| formula | system | functional | remark | E_VBM − E_VBM(wurtzite), aligned at the anions [eV] | ΔCBM vs. wurtzite, anion alignment [eV] |
|---|---|---|---|---|---|
| vacancy-compensated Mg-substituted B1-Al0.67Sc0.33N (dopant cation fraction 18.8%, 6.25% of N sites empty) | unstressed, disorder represented by a single Al23Sc16Mg9N45 quasirandom cell | HSE06 on r2SCAN+rVV10 geometries | not checked against measurements | 0.34 | 0.00 |
| rock salt Al0.83Sc0.17N with Lu on 4.17% of the cation sites | stress-free, one quasi-random Al38Sc8Lu2N48 cell | HSE06 on r2SCAN+rVV10 geometries | not checked against measurements | 1.29 | -0.75 |
| planar-constrained hexagonal h-AlN with 16.7% of the cations replaced by Mg and 16.7% by Zr | unstressed, disorder represented by a single Al32Mg8Zr8N48 quasirandom cell | HSE06 on r2SCAN+rVV10 geometries | not checked against measurements | 0.60 | -0.60 |
| layered hexagonal (held flat) Al0.67Sc0.33N with Hf on 12.5% of the cation sites and compensating vacancies on 4.17% of the cation sites | stress-free, one quasi-random Al24Sc16Hf6N48 cell | HSE06 on r2SCAN+rVV10 geometries | not checked against measurements | 0.64 | -0.40 |
| zirconium-doped rocksalt Al0.75Sc0.25N, dopant site fraction 12.5%, compensating cation-vacancy site fraction 4.17% | unstressed, disorder represented by a single Al28Sc12Zr6N48 quasirandom cell | HSE06 on r2SCAN+rVV10 geometries | not checked against measurements | 0.41 | -1.65 |
| zinc blende ZnO with Cd on 33.3% of the cation sites | stress-free, one quasi-random Zn32Cd16O48 cell | HSE06 on r2SCAN+rVV10 geometries | not checked against measurements | 0.01 | -0.11 |
| planar-constrained hexagonal h-GaN with 25% of the cations replaced by Mg and 25% by Hf | unstressed, disorder represented by a single Ga24Mg12Hf12N48 quasirandom cell | HSE06 on r2SCAN+rVV10 geometries | not checked against measurements | 0.30 | 0.04 |
| zinc-blende-type Al0.83Sc0.17N alloyed with Gd at a cation fraction of 4.17% | unstressed, disorder represented by a single Al38Sc8Gd2N48 quasirandom cell | HSE06 on r2SCAN+rVV10 geometries | not checked against measurements; 4f levels left out | 0.01 | -0.93 |
| NaCl-type ZnO with Cd substituting 8.33% of the cations | unstressed, disorder represented by a single Zn44Cd4O48 quasirandom cell | HSE06 on r2SCAN+rVV10 geometries | not checked against measurements | 0.12 | 0.18 |
| zincblende GaN containing substitutional Be (2.08 at.%, cation basis) and O (2.08 at.%, anion basis) | unstressed, disorder represented by a single Ga47BeN47O quasirandom cell | HSE06 on r2SCAN+rVV10 geometries | not checked against measurements | 0.01 | -0.19 |
| yttrium-doped Al0.83Sc0.17N, hexagonal BN-like polymorph with planarity enforced, 12.5% cation-site doping | unstressed, disorder represented by a single Al34Sc8Y6N48 quasirandom cell | HSE06 on r2SCAN+rVV10 geometries | not checked against measurements | 1.20 | -0.39 |
| Ca+Zr co-substituted rocksalt GaN (cation-site fractions: 16.7% Ca, 16.7% Zr) | unstressed, disorder represented by a single Ga32Ca8Zr8N48 quasirandom cell | HSE06 on r2SCAN+rVV10 geometries | not checked against measurements | -0.28 | -0.01 |
| rock salt GaN with Mg on 25% of the cation sites and Zr on 25% of the cation sites | stress-free, one quasi-random Ga24Mg12Zr12N48 cell | HSE06 on r2SCAN+rVV10 geometries | not checked against measurements | -0.10 | -0.37 |
| rock-salt phase of Al0.75Sc0.25N containing 4.17 at.% Mg (cation basis) and 4.17 at.% O (anion basis) | unstressed, disorder represented by a single Al34Sc12Mg2N46O2 quasirandom cell | HSE06 on r2SCAN+rVV10 geometries | not checked against measurements | 0.82 | -0.58 |
| B3 (zinc blende) Al0.83Sc0.17N with compensating vacancy fractions of 4.17% on the cation site and 4.17% on the N site | unstressed, disorder represented by a single Al38Sc8N46 quasirandom cell | HSE06 on r2SCAN+rVV10 geometries | not checked against measurements | -0.50 | -0.43 |
| h-BN-like bulk Al0.67Sc0.33N (layers kept flat) with 6.25% of the cations replaced by Ca and 2.08% of the N atoms removed for charge compensation | unstressed, disorder represented by a single Al29Sc16Ca3N47 quasirandom cell | HSE06 on r2SCAN+rVV10 geometries | not checked against measurements | 0.91 | -0.62 |